First-principles data

1. one Cu atom on free-standing monolayer 1H-MoS2 with a 21.8° tilt boundary of pentagons and heptagons, with Mo-Mo bonds, at its deepest site: r²SCAN+rVV10 vertical distance from the sheet midplane 1.39 Å, net atomic charge of Cu from Bader analysis 0.25 e, Hirshfeld magnetic moment of Cu 0.00 Bohr magnetons, total spin moment of the cell 1 Bohr magnetons, closest Cu–S distance 2.21 Å, closest Cu–Mo distance 2.57 Å
2. pristine free-standing h-BN monolayer with one H atom on its surface, atom at the site where it lands: r²SCAN+rVV10 distance d from the membrane midplane 2.62 Å, net atomic charge of H from Bader analysis 0.00 e, magnetic moment in the PAW sphere of H 0.38 μB, nearest-neighbor distance from guest H to sheet N 2.99 Å, nearest-neighbor distance from guest H to sheet B 2.99 Å, maximum displacement magnitude u_max among sheet atoms 0.01 Å
3. single Mn atom on freestanding pristine monolayer 1H-WSe2, at the relaxed adatom position: r²SCAN+rVV10 (remark: this method missed its lab check) vertical distance from the sheet midplane 3.39 Å
4. one Ir atom on free-standing pristine monolayer 1H-MoS2, at 4% biaxial tension, at the lowest-energy site: r²SCAN+rVV10 vertical distance from the sheet midplane 1.34 Å, net atomic charge of Ir from Bader analysis -0.07 e, Hirshfeld magnetic moment of Ir 0.23 Bohr magnetons, total spin moment of the cell 1 Bohr magnetons, closest Ir–Mo distance 2.22 Å, closest Ir–S distance 2.26 Å
5. one cadmium atom on a suspended hexagonal BN single layer with a four-atom nanopore centred on a missing B site, its three neighbours also missing, at the relaxed adatom position: r²SCAN+rVV10 (remark: this method missed its lab check) vertical distance from the sheet midplane 2.57 Å
6. one Ir atom on free-standing graphene with a divacancy rebuilt as three pentagons and three heptagons, at the transition state for passing through: r²SCAN+rVV10 vertical distance from the sheet midplane 0.10 Å, net atomic charge of Ir from Bader analysis 0.72 e, closest Ir–C distance 1.87 Å, energy cost of deforming the sheet 8.71 eV
7. single Ga adatom on free-standing pristine graphene, activated state for permeation through the membrane: r²SCAN+rVV10 vertical distance from the sheet midplane 1.36 Å, net atomic charge of Ga from Bader analysis 1.03 e, Hirshfeld magnetic moment of Ga 0.49 Bohr magnetons, total spin moment of the cell 1 Bohr magnetons, closest Ga–C distance 1.95 Å, energy cost of deforming the sheet 13.08 eV
8. one copper atom on an unsupported 1T-ZrS2 monolayer with two sulfur vacancies, one on each side, at the closest possible distance, at the relaxed adatom position: r²SCAN+rVV10 (remark: this method missed its lab check) vertical distance from the sheet midplane 1.14 Å
9. one Cr atom on free-standing pristine hexagonal bilayer SiO2, at the transition state for passing through: r²SCAN+rVV10 vertical distance from the sheet midplane 2.36 Å, net atomic charge of Cr from Bader analysis 0.38 e, Hirshfeld magnetic moment of Cr 5.07 Bohr magnetons, total spin moment of the cell 6 Bohr magnetons, closest Cr–O distance 2.68 Å, closest Cr–Si distance 3.14 Å
10. F/V_C-graphene (one F atom, single vacancy, free-standing sheet), atom at the site where it lands: r²SCAN+rVV10 distance d from the membrane midplane 1.52 Å, net atomic charge of F from Bader analysis -0.67 e, magnetic moment in the PAW sphere of F 0.01 μB, nearest-neighbor distance from guest F to sheet C 1.35 Å, maximum displacement magnitude u_max among sheet atoms 0.99 Å, M_tot (spin) 1 Bohr magnetons
11. free-standing h-BN monolayer with one B vacancy and one Cr adatom, at 2% biaxial tensile strain, at the relaxed adatom position: r²SCAN+rVV10 (remark: this method missed its lab check) vertical distance from the sheet midplane 0.92 Å
12. one sodium atom on an unsupported 1T-SnS2 monolayer with two sulfur vacancies, one on each side, at the closest possible distance, activated state for permeation through the membrane: r²SCAN+rVV10 vertical distance from the sheet midplane 2.20 Å, net atomic charge of Na from Bader analysis 0.88 e, Hirshfeld magnetic moment of Na 0.07 Bohr magnetons, total spin moment of the cell 1 Bohr magnetons, closest Na–S distance 2.78 Å, closest Na–Sn distance 3.19 Å
13. one Cr atom on defect-free freestanding single-layer InSe, at the lowest-energy site: r²SCAN+rVV10 vertical distance from the sheet midplane 0.05 Å, net atomic charge of Cr from Bader analysis 0.61 e, Hirshfeld magnetic moment of Cr 3.77 Bohr magnetons, total spin moment of the cell 4 Bohr magnetons, closest Cr–Se distance 2.47 Å, closest Cr–In distance 2.70 Å
14. one Ta atom on free-standing monolayer h-BN with a six-atom hole (one ring) whose 6 rim atoms each carry one H, at its deepest site: r²SCAN+rVV10 (remark: a lower state that displaces an atom of the sheet isn't counted) vertical distance from the sheet midplane 0.39 Å, net atomic charge of Ta from Bader analysis 0.83 e, Hirshfeld magnetic moment of Ta 2.35 Bohr magnetons, total spin moment of the cell 3 Bohr magnetons, closest Ta–H distance 1.85 Å, closest Ta–B distance 2.26 Å
15. one Hf atom on free-standing graphene with a divacancy whose 4 rim atoms are replaced by O, where it lands: r²SCAN+rVV10 (remark: this method missed its lab check) vertical distance from the sheet midplane 0.39 Å
16. single Al adatom on free-standing pristine graphene under 2% biaxial tensile strain, at the relaxed adatom position: r²SCAN+rVV10 (remark: this method missed its lab check) vertical distance from the sheet midplane 2.09 Å
17. one Fe atom on defect-free freestanding single-layer GaSe, activated state for permeation through the membrane: r²SCAN+rVV10 vertical distance from the sheet midplane 4.07 Å, net atomic charge of Fe from Bader analysis 0.32 e, Hirshfeld magnetic moment of Fe 3.66 Bohr magnetons, total spin moment of the cell 4 Bohr magnetons, closest Fe–Se distance 2.55 Å, energy cost of deforming the sheet 0.05 eV
18. single Mg adatom on a free-standing pristine 1T-HfSe2 monolayer, at the relaxed adatom position: r²SCAN+rVV10 (remark: this method missed its lab check) vertical distance from the sheet midplane 2.61 Å
19. one Ru atom on defect-free freestanding single-layer GaSe, at the relaxed adatom position: r²SCAN+rVV10 (remark: this method missed its lab check) vertical distance from the sheet midplane 4.00 Å
20. one Li atom on free-standing monolayer h-BN with a four-atom hole (one N and its three neighbours) whose 6 rim atoms are replaced by O, where it lands: r²SCAN+rVV10 (remark: this method missed its lab check) vertical distance from the sheet midplane 0.01 Å
21. Zn adatom on free-standing 1H-MoSe2 monolayer with a Mo monovacancy, activated state for permeation through the membrane: r²SCAN+rVV10 vertical distance from the sheet midplane 0.28 Å, net atomic charge of Zn from Bader analysis 0.83 e, Hirshfeld magnetic moment of Zn 0.05 Bohr magnetons, total spin moment of the cell 2 Bohr magnetons, closest Zn–Se distance 2.49 Å, energy cost of deforming the sheet 0.37 eV
22. one Ne atom on free-standing monolayer 1H-MoS2 with one Mo vacancy, in its well within the opening: r²SCAN+rVV10 distance d from the membrane midplane 0.00 Å, off-center distance from the middle of the defect, parallel to the surface 0.00 Å, net atomic charge of Ne from Bader analysis -0.10 e, nearest-neighbor distance from guest Ne to sheet S 2.66 Å, pore expansion (mean in-plane displacement of the nearest atoms away from the guest) 0.13 Å, maximum displacement magnitude u_max among sheet atoms 0.20 Å
23. one Ta atom on free-standing monolayer 1H-MoS2 with a 21.8° tilt boundary of pentagons and heptagons, with Mo-Mo bonds, at the transition state for passing through: r²SCAN+rVV10 vertical distance from the sheet midplane 0.37 Å, net atomic charge of Ta from Bader analysis 1.48 e, Hirshfeld magnetic moment of Ta 0.04 Bohr magnetons, total spin moment of the cell 1 Bohr magnetons, closest Ta–S distance 2.40 Å, closest Ta–Mo distance 2.57 Å
24. lone indium atom on a free-standing one-layer 1H-MoSe2 membrane with a small pore of two neighbouring missing Se columns, at the relaxed adatom position: r²SCAN+rVV10 (remark: this method missed its lab check) vertical distance from the sheet midplane 3.15 Å